- AlN, N monovacancy adjacent to Sc on the Al site, charge 0, spin 1/2, about Cs symmetry, nucleus: N with 4 Al at 1.87 to 1.89 Å, 3.62 Å from the atom with the most spin, mean of 2 alike: r²SCAN on HSE06 geometries (remark: in a test radical the isotropic part was over 25% off the all-electron value) ¹⁴N isotropic hyperfine coupling constant 22.1 MHz, ¹⁴N anisotropic hyperfine constant b (A∥ = a + 2b) 2.46 MHz
- BN [F-43m], B monovacancy adjacent to O on the N site, charge 0, spin 1, about C3v symmetry, nucleus: N with 3 B at 1.51 to 1.52 Å, with the most spin, mean of 3 alike: PBEsol on HSE06 geometries ¹⁴N isotropic hyperfine coupling constant 18.8 MHz, ¹⁴N anisotropic hyperfine constant b (A∥ = a + 2b) 12.4 MHz, ¹⁴N quadrupole coupling constant e²qQ/h 1.13 MHz, Voronoi spin population of the atom 0.478 electrons
- GaN, Ga monovacancy adjacent to Be on the Ga site, charge -2, spin 1, about C1 symmetry, nucleus: N with 1 Be at 1.76 Å and 2 Ga at 1.92 to 1.93 Å, with the most spin: r²SCAN on HSE06 geometries (remark: in a test radical the isotropic part was over 25% off the all-electron value) ¹⁴N isotropic hyperfine coupling constant 28.6 MHz, ¹⁴N anisotropic hyperfine constant b (A∥ = a + 2b) 19.3 MHz
- beta-Si3N4 [P63/m], Si-on-N antisite adjacent to Ge on the Si site, charge +2, spin 1/2, on the N site with 3 Si at a mean 1.74 Å, about Cs symmetry, nucleus: N with 3 Si at 1.73 to 1.74 Å, 3.32 Å from the atom with the most spin, mean of 2 alike: r²SCAN on HSE06 geometries (remark: in a test radical the isotropic part was over 25% off the all-electron value) ¹⁴N isotropic hyperfine coupling constant 14.1 MHz, ¹⁴N anisotropic hyperfine constant b (A∥ = a + 2b) 1.78 MHz
- GaAs, Sn on the Ga site adjacent to N on the As site, charge 0, spin 1/2, about C3v symmetry, nucleus: N with 3 Ga at 2.03 Å and 1 Sn at 2.37 Å, part of the defect and with the most spin: HSE06 ¹⁴N isotropic hyperfine coupling constant 121 MHz, ¹⁴N anisotropic hyperfine constant b (A∥ = a + 2b) 8.22 MHz, ¹⁴N quadrupole coupling constant e²qQ/h -0.46 MHz, asymmetry parameter η 0.00, Voronoi spin population of the atom 0.206 electrons, site-projected net spin of s character (PAW sphere) 0.039 electrons
- m-HfO2, Nb on the Hf site adjacent to N on the O site, charge +1, spin 1/2, on the O site with 3 Hf at a mean 2.08 Å, about C1 symmetry, nucleus: N with 1 Nb at 2.01 Å and 2 Hf at 2.17 to 2.23 Å, part of the defect and with the most spin: r²SCAN on HSE06 geometries (remark: this charge is never the stable one; in a test radical the isotropic part was over 25% off the all-electron value) ¹⁴N isotropic hyperfine coupling constant 42.6 MHz, ¹⁴N anisotropic hyperfine constant b (A∥ = a + 2b) 35.8 MHz